Calculated properties

Calculations on an O atom (neighbours Zn at 1.88 Å (which has 4 O), Zn at 1.89 Å (3 O), Zn at 1.91 Å (4 O); 3.21 Å from the defect) at an O vacancy (charge 0; the missing O was bonded to 1 Ga and 3 Zn; nearest metals Zn at 1.6 Å, Zn at 1.7 Å, Ga at 1.8 Å, Zn at 2.3 Å and Zn at 3.5 Å) in amorphous Ga-Zn-O with Ga:Zn = 1:2 (1 eV broadening, energies calibrated against the measured ZnO peak) with LAK with a full core hole on r2SCAN geometries (remark: such values missed their lab check; a learned potential made the glass) yield an O K-edge onset energy (σ = 0.25 Mb) of 531.53 eV, a center of gravity of the O K-edge absorption from 528 to 548 eV of 538.62 eV, an E_peak (O K-edge XAS, peak 1 of 4) of 533.0 eV, an O K-edge XAS peak position (peak 2 of 4) of 536.4 eV, an O K-edge photoabsorption peak location (no. 3 of 4) of 539.1 eV and an O K-edge XANES peak energy (peak 4 of 4) of 542.3 eV. With r2SCAN with a full core hole, we obtain for an O atom (neighbours Ga at 1.91 Å (which has 5 O), Ga at 1.93 Å (5 O), Ga at 1.94 Å (5 O)) in amorphous In-Ga-O with In:Ga = 1:5 (quenched structure 8, no defects, broadening of 1 eV, energy axis shifted so the ZnO peak matches experiment) (remark: such values missed their lab check; a learned potential made the glass) an O K-edge onset energy (σ = 0.25 Mb) of 532.19 eV, a center of gravity of the O K-edge absorption from 528 to 548 eV of 539.37 eV, an E_peak (O K-edge XAS, peak 1 of 4) of 534.1 eV, an O K-edge XAS peak position (peak 2 of 4) of 537.2 eV, an O K-edge photoabsorption peak location (no. 3 of 4) of 541.1 eV and an O K-edge XANES peak energy (peak 4 of 4) of 545.2 eV. With r2SCAN with half a core hole, we obtain for an O atom (neighbours In at 2.06 Å (which has 5 O), In at 2.17 Å (6 O), Zn at 2.17 Å (5 O), In at 2.18 Å (6 O)) in a-In–Ga–Zn–O with cation ratio In:Ga:Zn = 4:2:3 (quenched structure 6, no defects, broadening of 1 eV, energy axis shifted so the ZnO peak matches experiment) (remark: such values missed their lab check; a learned potential made the glass) an O K-edge onset energy (σ = 0.25 Mb) of 531.45 eV, a center of gravity of the O K-edge absorption from 528 to 548 eV of 538.64 eV, an E_peak (O K-edge XAS, peak 1 of 3) of 533.8 eV, an O K-edge XAS peak position (peak 2 of 3) of 539.6 eV and an O K-edge photoabsorption peak location (no. 3 of 3) of 541.7 eV. Calculations on an O atom (neighbours Ga at 1.85 Å (which has 4 O), Ga at 1.88 Å (5 O), In at 2.14 Å (5 O)) in amorphous In-Ga-Zn oxide (In:Ga:Zn = 2:3:1) (defect-free, quenched sample 2, rearranged to a lower form, 1 eV broadening, energy scale calibrated to ZnO's measured peak) with LAK with a full core hole on r2SCAN geometries (remark: such values missed their lab check; a learned potential made the glass) yield an O K-edge onset energy (σ = 0.25 Mb) of 532.06 eV, a center of gravity of the O K-edge absorption from 528 to 548 eV of 538.93 eV, an E_peak (O K-edge XAS, peak 1 of 3) of 533.9 eV, an O K-edge XAS peak position (peak 2 of 3) of 539.0 eV and an O K-edge photoabsorption peak location (no. 3 of 3) of 546.8 eV. With r2SCAN with a full core hole, we obtain for an O atom (neighbours In at 2.04 Å (which has 5 O), In at 2.07 Å (5 O), In at 2.10 Å (5 O)) in amorphous In-Ga-Zn oxide (In:Ga:Zn = 10:1:1) (defect-free, quenched sample 4, 1 eV broadening, energy scale calibrated to ZnO's measured peak) (remark: such values missed their lab check; a learned potential made the glass) an O K-edge onset energy (σ = 0.25 Mb) of 531.33 eV, a center of gravity of the O K-edge absorption from 528 to 548 eV of 538.22 eV, an E_peak (O K-edge XAS, peak 1 of 3) of 533.4 eV, an O K-edge XAS peak position (peak 2 of 3) of 536.0 eV and an O K-edge photoabsorption peak location (no. 3 of 3) of 543.3 eV. With r2SCAN with half a core hole, we obtain for an O atom (neighbours Ga at 1.82 Å (which has 4 O), Ga at 1.85 Å (4 O), In at 2.16 Å (6 O); 3.89 Å from the defect) at an O vacancy (charge +2; the missing O was bonded to 1 In and 2 Ga; nearest metals Ga at 2.1 Å, Ga at 2.2 Å, In at 2.9 Å, In at 3.3 Å and Ga at 3.4 Å) in amorphous In-Ga-O with In:Ga = 1:2 (1 eV broadening, energies calibrated against the measured ZnO peak) (remark: such values missed their lab check; a learned potential made the glass) an O K-edge onset energy (σ = 0.25 Mb) of 532.70 eV, a center of gravity of the O K-edge absorption from 528 to 548 eV of 539.15 eV, an E_peak (O K-edge XAS, peak 1 of 4) of 534.5 eV, an O K-edge XAS peak position (peak 2 of 4) of 536.5 eV, an O K-edge photoabsorption peak location (no. 3 of 4) of 539.0 eV and an O K-edge XANES peak energy (peak 4 of 4) of 540.8 eV. Calculations on an O atom (neighbours In at 2.06 Å (which has 5 O), In at 2.15 Å (6 O), In at 2.28 Å (6 O), In at 2.42 Å (6 O)) in amorphous In-Ga-O with In:Ga = 2:1 (quenched structure 8, no defects, broadening of 1 eV, energy axis shifted so the ZnO peak matches experiment) with LAK with a full core hole on r2SCAN geometries (remark: such values missed their lab check; a learned potential made the glass) yield an O K-edge onset energy (σ = 0.25 Mb) of 531.44 eV, a center of gravity of the O K-edge absorption from 528 to 548 eV of 538.07 eV, an E_peak (O K-edge XAS, peak 1 of 3) of 533.0 eV, an O K-edge XAS peak position (peak 2 of 3) of 538.8 eV and an O K-edge photoabsorption peak location (no. 3 of 3) of 541.3 eV. Calculations on an O atom (neighbours In at 2.04 Å (which has 5 O), In at 2.16 Å (5 O), In at 2.17 Å (5 O)) in amorphous In-Zn oxide (In:Zn = 2:1) (defect-free, quenched sample 7, 1 eV broadening, energy scale calibrated to ZnO's measured peak) with r2SCAN with a full core hole (remark: such values missed their lab check; a learned potential made the glass) yield an O K-edge onset energy (σ = 0.25 Mb) of 531.30 eV, a center of gravity of the O K-edge absorption from 528 to 548 eV of 538.16 eV, an E_peak (O K-edge XAS, peak 1 of 3) of 532.9 eV, an O K-edge XAS peak position (peak 2 of 3) of 537.5 eV and an O K-edge photoabsorption peak location (no. 3 of 3) of 544.4 eV.